Simulation summary

* IrPtSi [F4̄3m], neutral silicon self-interstitial (Siᵢ), 48-atom cell: HISS density of states within about 0.4 eV of the Fermi energy 0.188 states/eV per atom
* Zr₆Bi₂As [P31m], antimony at the bismuth position (Sb_Bi), 1 in 6: DFT-HSE06 density of states within about 0.4 eV of the Fermi energy 0.607 states/eV per atom
* Ta₃WMo₈ [P1]: DFT-HSE06 density of states within about 0.4 eV of the Fermi energy 0.374 states/eV per atom
* CaZn₃Ge₂ [C2/m]: DFT-r2SCAN density of states within about 0.4 eV of the Fermi energy 0.203 states/eV per atom
* Ti₃TaRu₂ [P4/mmm], molybdenum at the tantalum position (Mo_Ta), 1 in 4: DFT-PBEsol density of states within about 0.4 eV of the Fermi energy 0.664 states/eV per atom
* Co₅Si₃ [P6₃/mcm], aluminum at the cobalt position (Al_Co) (8-fold site), 1 in 20: r2SCAN+rVV10 density of states within about 0.4 eV of the Fermi energy 0.488 states/eV per atom, spin polarisation near the Fermi level -28.06 %, total magnetic moment per cell 14.14 Bohr magnetons, max. atomic spin moment m_s 1.252 Bohr magnetons
* Ge₆Si₅C [Pm], neutral silicon antisite on the germanium site (Si_Ge) (site 5 of 6), 72-atom cell: HISS density of states within about 0.4 eV of the Fermi energy 0.014 states/eV per atom
* V11Fe [Immm]: BEEF-vdW density of states within about 0.4 eV of the Fermi energy 1.388 states/eV per atom
* AgCu₃Al₃ [R3m], tin at the aluminum position (Sn_Al) (next to 3 Ag and 9 Al), 8.33% Sn: DFT (LDA) density of states within about 0.4 eV of the Fermi energy 0.299 states/eV per atom
* Mg₆ZnAl [P3m1], neutral zinc antisite on the magnesium site (Zn_Mg) (site 2 of 2), 72-atom cell: r2SCAN+D4 density of states within about 0.4 eV of the Fermi energy 0.364 states/eV per atom
* MnCr₂GeSe₆ [R3], neutral chromium self-interstitial (Crᵢ), 30-atom cell: DFT-PBEsol density of states within about 0.4 eV of the Fermi energy 0.428 states/eV per atom, spin polarisation near the Fermi level 23.40 %, total magnetic moment per cell 31.19 Bohr magnetons, max. atomic spin moment m_s 3.804 Bohr magnetons
* MgTa₃B₈ [P6/mmm]: rVV10 density of states within about 0.4 eV of the Fermi energy 0.237 states/eV per atom
* La3Se4 [I-43d], Zr substituting for La, 1 in 12: DFT-PBEsol density of states within about 0.4 eV of the Fermi energy 0.574 states/eV per atom
* NiAs-type TiS, phosphorus at the sulfur position (P_S), 1 in 18: LAK density of states within about 0.4 eV of the Fermi energy 0.614 states/eV per atom
* Zr₄NbN₅ [R3̄m], neutral hydrogen interstitial defect (Hᵢ), 30-atom cell: DFT-HSE06 density of states within about 0.4 eV of the Fermi energy 0.266 states/eV per atom
* Mn₂B [I4/mcm]: PBEsol+U density of states within about 0.4 eV of the Fermi energy 0.987 states/eV per atom
* Ti₃CrN₄ [Pmmm]: DFT-PBEsol density of states within about 0.4 eV of the Fermi energy 0.463 states/eV per atom, spin polarisation near the Fermi level 6.85 %, max. atomic spin moment m_s 1.877 Bohr magnetons
* LuScGe₂ [Pm]: DFT-PBEsol density of states within about 0.4 eV of the Fermi energy 0.479 states/eV per atom, polycrystalline shear modulus in the Voigt-Reuss-Hill approximation 61.54 GPa, polycrystalline Young's modulus (Hill) 152.0 GPa, mixing energy relative to ScGe and LuGe in the Cmcm structure 8.405 meV atom⁻¹, Poisson's ratio (Voigt–Reuss–Hill average) 0.235, v_L (polycrystal) 4.781 km/s
* Ti₈Co₂PdSb₄ [C2]: DFT-HSE06 density of states within about 0.4 eV of the Fermi energy 0.540 states/eV per atom
* ScMnFe4 [F-43m]: r2SCAN+rVV10 density of states within about 0.4 eV of the Fermi energy 1.127 states/eV per atom, spin polarisation near the Fermi level -55.02 %, max. atomic spin moment m_s 3.813 Bohr magnetons
* Fe₅CoPt₂ [I4/mmm], neutral platinum antisite on the cobalt site (Pt_Co), 32-atom cell: SOGGA density of states within about 0.4 eV of the Fermi energy 1.135 states/eV per atom, spin polarisation near the Fermi level -25.23 %, total magnetic moment per cell 60.13 Bohr magnetons, max. atomic spin moment m_s 2.647 Bohr magnetons
* Hf₃Zr₃GaBi₂ [P6̄2m], neutral zirconium vacancy (V_Zr), 27-atom cell: HSEsol density of states within about 0.4 eV of the Fermi energy 0.424 states/eV per atom
* NpAsTe [P4/nmm]: DFT-r2SCAN density of states within about 0.4 eV of the Fermi energy 1.062 states/eV per atom, spin polarisation near the Fermi level 83.42 %, max. atomic spin moment m_s 3.487 Bohr magnetons
* Ti₂InN MAX phase, tin at the indium position (Sn_In), 1 in 8: DFT (LDA) density of states within about 0.4 eV of the Fermi energy 0.540 states/eV per atom